First-principles data

Q: What does HSE06 give for an O-site vacancy next to substitutional B on the Mg site in MgO (Fm-3m) (charge 0, spin 1/2, about Cs symmetry, nucleus: Mg with 5 O at 2.04 to 2.11 Å, 3.9 Å from the atom with the most spin) (remark: the isotropic part lacks core polarization)?
A: The A<sub>iso</sub>(²⁵Mg) is -25.7 MHz and the ²⁵Mg axial hyperfine parameter b (A∥ = a + 2b) is -1.61 MHz.

Task: estimate the r²SCAN on HSE06 geometries result for Mg on Al's site next to a vacancy of N in wurtzite AlN (P63mc) (charge +1, spin 1/2, about Cs symmetry, nucleus: Mg with 3 N at 1.99 to 2.01 Å, part of the defect, 3.33 Å from the atom with the most spin) (remark: the isotropic part lacks core polarization).
Answer: A<sub>iso</sub>(²⁵Mg) -6.89 MHz and ²⁵Mg axial hyperfine parameter b (A∥ = a + 2b) -1.90 MHz

Task: estimate the PBEsol on HSE06 geometries result for substitutional W on the In site next to substitutional Mg on the Zn site in InGaZnO<sub>4</sub> (P2/m) (Ga and Zn ordered in rows, charge +2, spin 1/2, on the In site with 6 O at a mean 2.19 Å, about C1 symmetry, nucleus: Mg with 5 O at 1.95 to 2.18 Å, part of the defect, 3.6 Å from the atom with the most spin) (remark: sensitive to the k-mesh; the isotropic part lacks core polarization).
Answer: A<sub>iso</sub>(²⁵Mg) -0.06 MHz and ²⁵Mg axial hyperfine parameter b (A∥ = a + 2b) -0.09 MHz

Q: What does DD-PBE0 on HSE06 geometries give for substitutional Mg on the Ga site next to substitutional Be on the Ga site in beta-Ga<sub>2</sub>O<sub>3</sub> (charge -1, spin 1/2, on the Ga site with 4 O at a mean 1.84 Å and the Ga site with 6 O at a mean 2.00 Å, about C1 symmetry, nucleus: Mg with 6 O at 2.00 to 2.17 Å, part of the defect, 2.17 Å from the atom with the most spin) (remark: the isotropic part lacks core polarization)?
A: The A<sub>iso</sub>(²⁵Mg) is 1.65 MHz and the ²⁵Mg axial hyperfine parameter b (A∥ = a + 2b) is -0.24 MHz.

Q: What does HSE06 give for substitutional Si on the Hf site next to substitutional Mg on the Hf site in ordered Hf<sub>0.5</sub>Zr<sub>0.5</sub>O<sub>2</sub> (Pc) (polar orthorhombic phase, Hf and Zr in alternate (001) planes, charge -1, spin 1/2, about C1 symmetry, nucleus: Mg with 6 O at 2.02 to 2.42 Å, part of the defect, 5.24 Å from the atom with the most spin) (remark: this charge is never the stable one; the isotropic part lacks core polarization)?
A: The A<sub>iso</sub>(²⁵Mg) is 0.07 MHz and the ²⁵Mg axial hyperfine parameter b (A∥ = a + 2b) is -0.04 MHz.

Q: What does DD-PBE0 on HSE06 geometries give for substitutional Mg on the Al site next to substitutional Cl on the O site in alpha-Al<sub>2</sub>O<sub>3</sub> (charge +1, spin 1/2, about C1 symmetry, nucleus: Mg with 4 O at 1.86 to 2.22 Å and 1 Cl at 2.32 Å, part of the defect, 2.62 Å from the atom with the most spin) (remark: this charge is never the stable one; the isotropic part lacks core polarization)?
A: The A<sub>iso</sub>(²⁵Mg) is 1.19 MHz and the ²⁵Mg axial hyperfine parameter b (A∥ = a + 2b) is -0.21 MHz.

Task: estimate the PBEsol on HSE06 geometries result for B on Si's site next to Mg on Si's site in 4H-SiC (P63mc) (4H polytype, charge -1, spin 1, on the quasi-cubic site of Si and the quasi-cubic site of Si, about C1 symmetry, nucleus: Mg with 4 C at 2.08 to 2.16 Å, part of the defect, 2.16 Å from the atom with the most spin) (remark: the ground state is unsure; the isotropic part lacks core polarization).
Answer: A<sub>iso</sub>(²⁵Mg) 0.84 MHz and ²⁵Mg axial hyperfine parameter b (A∥ = a + 2b) 1.33 MHz

Q: What does r²SCAN on HSE06 geometries give for Mg on C's site next to O on C's site in C (Fd-3m) (charge -1, spin 1/2, about Cs symmetry, nucleus: Mg with 1 O at 1.75 Å and 10 C at 1.84 to 2.56 Å, part of the defect, 2.55 Å from the atom with the most spin) (remark: the isotropic part lacks core polarization)?
A: The A<sub>iso</sub>(²⁵Mg) is 1.44 MHz and the ²⁵Mg axial hyperfine parameter b (A∥ = a + 2b) is -0.33 MHz.